DFT results

Formula; Case; Method; Remark; Oxygen K-edge absorption threshold shift ΔE relative to the same atom in the absence of the defect [eV]; E_centroid(with defect) − E_centroid(without defect) for the same atom's O K-edge absorption [eV]
InGaZnO4 (amorphous, low density, 5.24 g/cm³); "O atom (neighbours Ga at 1.84 Å (which has 4 O), Zn at 1.94 Å (4 O), In at 2.08 Å (5 O); 3.29 Å from the defect) at an O vacancy (charge 0; the missing O was bonded to 1 In, 1 Ga and 1 Zn; nearest metals Zn at 1.6 Å, Ga at 1.8 Å, In at 2.5 Å, Zn at 2.6 Å and In at 3.1 Å)"; r²SCAN with half a core hole; "such values missed their lab check; a learned potential made the glass"; -0.39; 0.18